Computed values

Task: estimate the transition-state theory on r2SCAN+rVV10 result for the reaction O-H* + Hf(OiPr)4 → O-Hf(OiPr)3* + iPrOH (Hf(OiPr)4 = tetraisopropoxohafnium) at a full inhibitor layer of acetic acid (bound by AcOH + OH* → C2H3O2* + H2O; 3.4 per nm²) on a-SiO2 (4.1 OH/nm²) (surface cell area 1.45 nm², p = 10 Pa) (remark: not checked against measurements; from a constrained structure, not a true saddle; one patch of a glass that a learned potential made; the slab has a lower form; the true top may be higher; with estimated vibrations).
Answer: Arrhenius activation energy of the reaction from the adsorbed state (250 °C) 0.86 eV, log10 of the prefactor of the reaction from the adsorbed state in s⁻¹ (250 °C) 14.0, log10 of the rate constant of the reaction from the adsorbed state in s⁻¹ (250 °C) 5.8, log10 of the reverse rate constant in s⁻¹ (250 °C) 8.9 and log10 of the reaction probability per collision (250 °C) -2.1

Q: What does scalar-relativistic LDA give for a pair of neutral K and Te atoms in vacuum (lowest state found, referenced to the free atoms) (remark: not checked against measurements)?
A: The interaction energy (1.2 Å apart) is 81.23 eV, the interaction energy (1.3 Å apart) is 54.94 eV, the interaction energy (1.4 Å apart) is 37.09 eV, the interaction energy (1.5 Å apart) is 25.14 eV, the interaction energy (1.6 Å apart) is 17.12 eV and the interaction energy (1.8 Å apart) is 7.659 eV.

Q: What does scalar-relativistic LDA give for a pair of neutral Sn and Cs atoms in vacuum (lowest state found, referenced to the free atoms) (remark: not checked against measurements)?
A: The interaction energy (2.4 Å apart) is 0.890 eV, the interaction energy (2.6 Å apart) is -0.132 eV, the interaction energy (2.8 Å apart) is -1.009 eV and the interaction energy (3 Å apart) is -1.471 eV.

Q: What does transition-state theory on optB88-vdW//r2SCAN+rVV10 give for the reaction O-[C3H9Si]* + HfCl4 → O-HfCl3* + [C3H9Si]Cl at a full inhibitor layer of (dimethylamino)trimethylsilane (bound by SiMe3(NMe2) + H* → SiC3H9* + C2H7N; 2.7 per nm²), less one molecule per cell, on a-Al2O3 (7.2 OH/nm²) (surface cell area 1.11 nm², p = 10 Pa) (remark: not checked against measurements; one patch of a glass that a learned potential made; the slab has a lower form; with estimated vibrations)?
A: The log10 of the rate constant of the reaction from the adsorbed state in s⁻¹ (250 °C) is -4.2.

Q: What does r2SCAN-D4//ωB97X-D3(BJ) give for H atom loss from gaseous TaHCl4 to form TaCl4 (remark: not checked against measurements)?
A: The bond dissociation energy at 0 K is 2.49 eV.

Task: estimate the r2SCAN ΔSCF result for an In atom (with a share of the trapped electrons; neighbours O at 2.15, 2.17, 2.18 and 2.52 Å; nearest metal In at 2.77 Å; 2.07 Å from the defect) at an O vacancy holding one H (charge -1; as H on metal; the missing O was bonded to 2 In and 1 Ga; nearest metals In at 1.4 Å, In at 2.1 Å, Ga at 2.7 Å, Ga at 3.2 Å and Zn at 3.2 Å) in low-density amorphous structure of InGaZnO4 at 5.53 grams per cubic centimetre (remark: not checked against measurements; a learned potential made the glass; it may ionize in a larger cell; metals trap two of the electrons, and in HSE06 such forms are almost never as stable as charge +1; without the cell's charged background, about 0.2 eV higher per unit of positive charge).
Answer: core-level In 3d binding-energy shift (relative to its element's mean in the defect-free film) -0.53 eV

Task: estimate the DFT-PBEsol result for antisite disorder in CuAl (space group C2/m) (long-range order parameter 0.76, where 1 is ordered and 0 random).
Answer: density of states at the Fermi level 0.22 states/(eV atom) and energy above the perfect crystal 0.073 eV/atom

Task: estimate the optB88-vdW//rev-vdW-DF2 result for the reaction 3 Ir(CH2CHCH2)(CO)3(g) + 5/2 Si2H6(g) → Ir3Si5(s) + 3 CH3CHCH2(g) + 9 CO(g) + 6 H2(g) (remark: this method missed its lab check, putting depositions too far uphill).
Answer: electronic reaction energy -1.56 eV, reaction free energy with each gas at 1 bar (200 °C) -9.51 eV, reaction free energy with each gas at 1 bar (300 °C) -11.06 eV and reaction free energy with each gas at 1 bar (400 °C) -12.58 eV

Task: estimate the ωB97M-V//ωB97X-D3(BJ) result for gaseous Ti(vinyl)(OMe)3 (name: trimethoxo(vinyl)titanium).
Answer: C 2p share of the orbital emptied by vertical ionization 77 %, O 2p share of the orbital emptied by vertical ionization 6 %, H 1s share of the orbital emptied by vertical ionization 6 %, Ti 3d share of the orbital emptied by vertical ionization 5 % and root-mean-square radius of the orbital emptied by vertical ionization 1.6 Å

Task: estimate the r2SCAN ΔSCF on r2SCAN+rVV10 geometries result for a surface Ta atom (bonded to 5 N, and to O of the adsorbate; 0.7 Å below the adsorbate-free surface's top heavy atom; one of 2 alike) beside intact adsorbed Mo(CO)6 on bare cubic TaN(100), distorted (coverage 0.65 per nm²) (remark: its lab check passed, but had no case like this; the thin slab distorts; the surface is metastable, as it has a lower form; the slab is probably too thin, so it may be 0.4 eV off).
Answer: core-level Ta 4f7/2 binding-energy shift (relative to the substrate's own line) 0.08 eV, initial-state part of the Ta 4f7/2 shift (relative to the substrate's own line) -0.02 eV and final-state (screening) part of the Ta 4f7/2 shift (relative to the substrate's own line) 0.10 eV

Q: What does hybrid DFT (HSE06) give for a Si dangling bond (backed by three Si, a centre of the Pb family) near the interface of SiO2 on a Si(110) substrate (model #2) (1.2 Å from interface 1 on the Si side) (remark: one site in one model; shallow levels aren't counted)?
A: The stable charge with the Fermi level at the VBM of Si is 1 e and the stable charge with the Fermi level at the CBM of Si is -1 e.

Q: What does r2SCAN+rVV10 give for a free-standing (011) film of 8 cation layers cut from monoclinic (P21/c) ZrO2 (at +3% biaxial strain, bare) (remark: not checked against measurements)?
A: The mean cation Bader charge in cation layer 1 (counted from the surface, mean of both faces) is 2.60 e, the mean cation Bader charge in cation layer 2 (counted from the surface, mean of both faces) is 2.67 e, the mean cation Bader charge in cation layer 3 (counted from the surface, mean of both faces) is 2.67 e and the mean cation Bader charge in cation layer 4 (counted from the surface, mean of both faces) is 2.68 e.

Task: estimate the r2SCAN+rVV10 result for one V atom on free-standing graphene with a divacancy whose 4 rim atoms are replaced by O (remark: this method missed its lab check).
Answer: binding energy (at its deepest site, against the free atom, positive if bound) 3.02 eV, energy relative to the free atom (at the transition state for passing through) -1.96 eV, energy relative to bulk V (at its deepest site) 1.89 eV, energy relative to bulk V (at the transition state for passing through) 2.96 eV, energy relative to an adatom on the pristine sheet (at its deepest site) -1.94 eV and energy relative to an adatom on the pristine sheet (at the transition state for passing through) -0.87 eV

Q: What does rev-vdW-DF2 give for the reaction MoI4* + SiH3* → MoI3* + SiH3I* on Si-terminated tetragonal MoSi2(112) (remark: this method missed its lab check; a lower path, on which other bonds change too, may exist; no saddle, as the path falls straight to the products; further bonds break past the saddle)?
A: The energy of the proposed path's top above the separately adsorbed reactants is 0.28 eV.

Task: estimate the B3LYP-D4/C-PCM result for the first transition state in the aqueous cleavage of the Si-N bond of Si(NHSiH3)2(OH)-NHSiH3 (a cluster model of silicon nitride) by NH3 (3 further explicit waters, etchant at 1 mol/L, associative path; at this point: Si-N forms).
Answer: Si-N distance (bond to the leaving group) 1.949 Å, magnitude of the imaginary frequency 128 cm-1, Si-N distance (forming bond) 2.537 Å and angle between the forming bond and the bond to the leaving group 178 degrees

Q: What does B2GP-PLYP-D3(BJ)//ωB97X-D3(BJ) give for F⁺ fragment ion production via e⁻ + SiFCl2Br → SiCl2Br + F⁺ + 2e⁻ in the gas phase (remark: not checked against measurements)?
A: The thermochemical threshold energy at 0 K is 23.83 eV.

Q: What does DFT (r2SCAN) give for Cl on O's site in amorphous In-Ga-Zn oxide (In:Ga:Zn = 5:1:6) (at an O site originally bonded to Ga at 1.87 Å, Zn at 2.02 Å, Zn at 2.10 Å, Zn at 2.14 Å, Fermi level at the conduction band minimum, against ½Cl2 and ½O2) (remark: a learned potential made the glass; not checked against measurements; one site in one model; may include the glass's own relaxation)?
A: The formation energy (charge +1) is 0.77 eV.

Q: What does RPBE give for nickel grain boundary diffusion in fcc silver at the Σ9 (221)[1-10] symmetric tilt GB (remark: the same calculation in r2SCAN missed its lab check)?
A: The activation energy including any defect formation (along [1-10]) is 0.64 eV and the activation energy including any defect formation (along [11-4]) is 0.95 eV.

Task: estimate the hybrid DFT (HSE06) result for C on O's site next to interstitial H in HfZrO4 (space group Pc) (polar orthorhombic phase, Hf and Zr in alternate (001) planes, charge 0, spin 1/2, on the O site with 2 Hf and 1 Zr at a mean 2.11 Å, about C1 symmetry, nucleus: C with 1 H at 1.10 Å, 2 Hf at 2.15 to 2.29 Å and 1 Zr at 2.30 Å, part of the defect and with the most spin) (remark: this charge is never the stable one).
Answer: principal ¹³C hyperfine value (smallest in size) -21.4 MHz, principal ¹³C hyperfine value (middle in size) -23.4 MHz, principal ¹³C hyperfine value (largest in size) 165 MHz and core-polarization part of the isotropic ¹³C hyperfine coupling -70.5 MHz

Task: estimate the transition-state theory on ωB97M-V//r2SCAN+rVV10 result for trimethoxy(propyl)silane adsorbed on amorphous WO3 with 4.1 OH/nm² (model of the native oxide on W) (in-plane cell area 1.46 nm²) (remark: not checked against measurements; one patch of a glass that a learned potential made).
Answer: Arrhenius activation energy of molecular desorption (250 °C) 1.15 eV, log10 of the rate constant of molecular desorption in s⁻¹ (150 °C) 6.2, log10 of the rate constant of molecular desorption in s⁻¹ (250 °C) 8.8, log10 of the rate constant of molecular desorption in s⁻¹ (350 °C) 10.6 and log10 of the rate constant of molecular desorption in s⁻¹ (450 °C) 11.8

Q: What does r2SCAN+rVV10 give for the reaction Ca-O + H2O → Ca-OH + H-O of one molecule with one Ca-O bond in amorphous CaMgSi2O6 (at one 2.27 Å bond picked as typical, with the attacked Ca bonded to 6 O, and the leaving O to 1 Si and 2 Ca at angles of 117° and 135° to the bond) (remark: a learned potential made the glass; other bonds change too)?
A: The zero-point correction to the energy of the molecule beside the bond before it reacts (relative to the free gas and the empty glass) is 0.12 eV.

Task: estimate the ωB97X-D3(BJ) result for the complex of Ti(SiHCl2)F3 with HF resulting from gas-phase silyl group transfer between TiF4 and SiH2Cl2 (singlet spin state).
Answer: H-F distance (bond that the reaction forms) 0.96 Å and H-F Mayer bond order (bond that the reaction forms) 0.83

Task: estimate the DFT-PBEsol result for AlRu (space group Pm-3m, #221) ((110) equi-biaxial tensile straining with free Poisson relaxation perpendicular to the plane) (remark: not checked against measurements; in r2SCAN an instability sets in before the peak).
Answer: ideal biaxial strength (first peak of the true stress) 23.8 GPa and engineering biaxial strain at the peak stress 11.2 %

Task: estimate the CCSD(T)//ωB97X-D3(BJ) result for the gas-phase electron-impact dissociative ionization LaI2(OH) + e⁻ → OH⁺ + LaI2 + 2e⁻ (remark: not checked against measurements).
Answer: thermochemical threshold energy at 0 K 18.53 eV